Q: What does r2SCAN+rVV10 give for bare m-ZrO2(001) with adsorbed WF6 (molecularly adsorbed at 0.93 per nm²) (remark: not checked against measurements; the surface is metastable, as it has a lower form; at best metastable, as a reacted form is lower in r2SCAN+rVV10; a bond of the surface opens)?
A: The adsorption energy, negative when adsorption is favourable is -3.56 eV.

Q: What does LAK on r2SCAN geometries give for a Zn atom (bonded to 4 O; 2.69 Å from the defect) at interstitial H (charge +1; as a hydroxyl; nearest metals Ga at 2.5 Å, Zn at 2.6 Å, Zn at 2.7 Å, Ga at 2.8 Å and Zn at 3.0 Å) in amorphous Ga-Zn-O with Ga:Zn = 1:2 (remark: such values missed their lab check; a learned potential made the glass; includes a lasting rearrangement of the glass)?
A: The C_Q (e²qQ/h) of ⁶⁷Zn is 19.1 MHz.

Q: What does rev-vdW-DF2 give for CH3CCHNCH3* → CH3NCHCCH2* + H* on Al/Cu-terminated θ-CuAl2(101)?
A: The r(C···H) of the scissile bond in the transition structure is 1.93 Å, the ν_imag of the transition state (magnitude, slab frozen) is 620 1/cm, the Bader charge on the adsorbate in the transition state (net) is -1.56 e and the ΔZPE‡ (forward) is -0.17 eV.

Q: What does optB86b-vdW give for a bilayer of boron phosphide on MoSSe (S-Mo-Se from the bottom) in AbA Ba stacking (sites lettered from the bottom, anions in capitals, strained to a common lattice) (remark: not checked against measurements)?
A: The VBM relative to the vacuum level above is -5.325 eV and the conduction band edge with respect to the vacuum level above the slab is -4.363 eV.

Task: estimate the r2SCAN+rVV10 result for the reaction Si-O + H2S → Si-SH + H-O of one molecule with one Si-O bond in amorphous HfSiO4 network (transition state (‡), representative 1.66 Å Si–O bond, Si with 4 O, departing O with 1 Si and 2 Hf at 100° and 101° to the bond) (remark: a learned potential made the glass; leaves out any barrier to the bond's final parting; a higher saddle may lie on the way).
Answer: Bader effective charge of the Si being attacked 3.14 e, AIM charge on the departing oxygen atom -1.43 e, Bader charge on the S atom of the molecule -0.49 e and partial charge (Bader) on the transferred H 0.57 e

Q: What does DFT-PBEsol give for polar orthorhombic (Pca21) Hf0.5Zr0.5O2 with Ag on 6.25% of the cation sites and compensating vacancies on 4.69% of the O sites (0 GPa, Hf15Zr15Ag2O61 quasirandom supercell, single configuration) (remark: not checked against measurements)?
A: The Hill-averaged bulk modulus is 189 GPa and the shear modulus (Voigt–Reuss–Hill average) is 80 GPa.

Task: estimate the DFT (r2SCAN) result for an In atom (bonded to 5 O; 3.98 Å from the defect) at an O vacancy (charge +2; the missing O was bonded to 2 In and 1 Ga; nearest metals In at 2.2 Å, Ga at 2.8 Å, In at 3.0 Å, Zn at 3.2 Å and Ga at 3.3 Å) in amorphous In-Ga-Zn oxide (In:Ga:Zn = 1:3:2) (remark: not checked against measurements; a learned potential made the glass; without the cell's charged background, about 0.2 eV higher per unit of positive charge; with the core hole its sign may differ).
Answer: ΔEB(In 1s, initial state) with respect to the pristine-film In average -0.30 eV and initial-state contribution to the In 1s binding energy shift, referenced to the same atom with no defect present 0.15 eV

Q: What does TASK on r2SCAN+rVV10 geometries give for a shorted capacitor of tetragonal (P4mm) BaTiO3 (001) on SrO-ended SrRuO3(001) and under Au(001) (17 cation planes thick, ending in TiO2, cubic perovskite SrRuO3 and fcc Au strained to fit the film, abrupt single-domain model, polarized away from the top interface) (remark: the same calculation in HSE06 missed its lab check; sensitive to the k-mesh; a band edge is near the Fermi level in r2SCAN+rVV10, so carriers may spill into the film)?
A: The φBn at the interface where P points from the electrode into the film is 0.29 eV, the n-type SBH (polarization into the interface) is 0.27 eV, the hole barrier height for polarization directed away from the interface is 2.33 eV and the hole Schottky barrier height with polarization pointing toward the interface is 2.36 eV.

Task: estimate the DFT (LDA) result for monolayer AlInTe3 in the α-In2Se3 structure with atomic sequence Te–Al–Te–In–Te from bottom to top (reference: polar form with bottom tetrahedral metal, reversed-polarization form at its own equilibrium lattice constant) (remark: not checked against measurements; the gap closes away from the polar form, so it's sensitive to the k-mesh).
Answer: energy difference ΔE with respect to the polar phase -80.12 meV per 5-atom cell

Task: estimate the DFT (r2SCAN) result for an O atom (bonded to 1 In and 3 Zn; 3.73 Å from the defect) at an O vacancy (charge 0; the missing O was bonded to 2 In and 1 Zn; nearest metals In at 1.6 Å, Zn at 1.6 Å, In at 2.1 Å, Zn at 2.9 Å and Zn at 3.2 Å) in amorphous In-Zn-O with In:Zn = 1:2 (remark: not checked against measurements; a learned potential made the glass; with the core hole its sign may differ).
Answer: ΔEB(O 1s, initial state) with respect to the pristine-film O average -0.08 eV and initial-state contribution to the O 1s binding energy shift, referenced to the same atom with no defect present 0.05 eV

Task: estimate the r2SCAN on HSE06 geometries result for aluminum incorporated on the hafnium sublattice paired with tungsten incorporated on the hafnium sublattice in baddeleyite-type hafnia (charge -2, spin 3/2, about C1 symmetry, nucleus: Hf with 7 O at 2.02 to 2.27 Å, 3.36 Å from the atom with the most spin) (remark: hardly checked against measurements for such a metal; the isotropic part lacks core polarization).
Answer: ¹⁷⁷Hf Fermi contact hyperfine interaction 7.09 MHz and ¹⁷⁷Hf dipolar HFC A_dip (A∥ = A_iso + 2A_dip) -0.24 MHz

Q: What does r2SCAN+rVV10//rev-vdW-DF2 give for CCHNH2* → CCHNH* + H* on Co/Si-terminated CoSi2(110) (remark: the same calculation in rev-vdW-DF2 missed its lab check)?
A: The transition-state energy relative to the adsorbed reactant is 0.99 eV.

Q: What does rev-vdW-DF2//r2SCAN+rVV10 give for the reaction Si-H* + Ni(iPr-amd)2 → Si-Ni(iPr-amd)* + HiPr-amd (ligand exchange on a hydrogen-ended surface; iPr-amd = N,N'-diisopropylacetamidinato) on Si(100)-(2×1) with H-Si-Si-H surface dimers (lateral cell area of 1.18 nm²) (remark: not checked against measurements; a lower path may exist; a spin crossing wasn't calculated)?
A: The overall energy barrier including desorption (largest rise from any state to a later one) is 1.30 eV.

Q: What does PBEsol ΔSCF on r2SCAN+rVV10 geometries give for an N atom (bonded to N, and to N of the surface) of intact adsorbed N2O on bare GaN(10-10) surface (surface concentration Γ = 1.01 nm⁻²) (remark: its lab check passed, but had no case like this)?
A: The N 1s binding energy (referenced to the vacuum level of the adsorbate-free surface, calibrated to one measured line) is 404.77 eV and the N 1s binding energy shift relative to the substrate peak is 2.69 eV.

Q: What does DFT (r2SCAN) give for sodium diffusion by exchange with a vacancy in Ni2Al3 [No. 164] (substituting for Al, as a complex with a vacant Al site) (remark: this method missed its lab check; an upper bound)?
A: The Q at fixed vacancy concentration is 0.77 eV.

Q: What does PBEsol (partly with r2SCAN force constants) + T-matrix and Boltzmann transport give for chromium incorporated on the gallium sublattice in GaAs (gallium(III) arsenide) (neutral charge state, spin moment 3 μB, defect density 1×10²⁰ cm⁻³) (remark: the same calculation in r2SCAN missed its lab check; leaves out scattering by the defect's spin or reorientation; rough, as its electronic state depends on the k-points)?
A: The average defect scattering rate of 0.5 THz phonons from mass contrast alone is 0.00088 ns⁻¹, the average defect scattering rate of 1 THz phonons from mass contrast alone is 0.018 ns⁻¹, the average defect scattering rate of 1.5 THz phonons from mass contrast alone is 0.16 ns⁻¹, the average defect scattering rate of 2 THz phonons from mass contrast alone is 1.2 ns⁻¹, the average defect scattering rate of 3 THz phonons from mass contrast alone is 4.1 ns⁻¹ and the average defect scattering rate of 4 THz phonons from mass contrast alone is 0.59 ns⁻¹.